Calculated properties

rock-salt MgO with 3 Be for Mg in 16 formula units, lowest arrangement found, stress-free | GGA-PBEsol (remark: not checked against measurements) | total energy referenced to 0.812 NaCl-type MgO plus 0.188 wurtzite-type BeO 222.5 meV per formula unit